With GGA-PBEsol, we obtain for monoclinic InGaS$_{2}$Se (Cm, No. 8) a volume per atom of 24.3 Å³ per atom.
With r²SCAN, we obtain for monoclinic KFeSe$_{2}$ (C2/c, No. 15) (+1.5% (001) biaxial strain) a net spin moment of 0.00 μB per atom.
Calculations on orthorhombic Sr$_{2}$LiAgIn$_{4}$Sn$_{2}$ (Amm2, No. 38) with r²SCAN yield an E$_{f}$ of -0.46 eV atom⁻¹.
With mBEEF, we obtain for orthorhombic MoFeB$_{2}$ (Pnma, No. 62) a density of states within about 0.4 eV of the Fermi energy of 0.490 states/eV per atom.
With PBEsol+DMFT, we obtain for WTiTe4 (Cm) a calculated band gap of 0.00 eV.
With AM05, we obtain for hexagonal Hf$_{2}$S (P6$_{3}$/mmc, No. 194) (-2.4% uniaxial deformation along [1$\bar{1}$00], cell otherwise fixed) (remark: doubtful) a density of states within about 0.2 eV of the Fermi energy of 0.482 states/eV per atom.
Calculations on Li2CuSbS4 (Pc) with r²SCAN yield a median ħω of optical transitions of 5.136 eV.
Calculations on CrCo6Sn (P4/mmm) with BLYP+SOC yield a calculated band gap of 0.00 eV.
With HSE, we obtain for monoclinic FeCo$_{3}$Pt (P2$_{1}$/m, No. 11) (+1.5% biaxial strain parallel to (001), zero out-of-plane strain) a net spin moment of 1.93 μB per atom.
Calculations on rhombohedral MgTcF$_{6}$ (R$\bar{3}$, No. 148) with MS0 (remark: doubtful: the average over energy may be far from the value at the Fermi level itself, and can even change the other way) yield a density of states within about 0.2 eV of the Fermi energy of 1.344 states/eV per atom.
Calculations on rhombohedral Rb$_{2}$MoWCl$_{12}$ (R$\bar{3}$m, No. 166) with r²SCAN yield a spin polarisation near the Fermi level of 87.03 % and a maximum atom-resolved spin moment of 1.271 Bohr magnetons.
Calculations on hexagonal Ta$_{2}$Sn (P6$_{3}$/mmc, No. 194) with HSE yield a volume per atom of 18.8 Å³ per atom.